First-principles data

r2SCAN gives sodium ozonide (space group Imm2) a density of states within about 0.4 eV of the Fermi energy of 0.378 states/eV per atom and a frequency of the highest optical mode at Γ in the computed cell of 1095 cm⁻¹.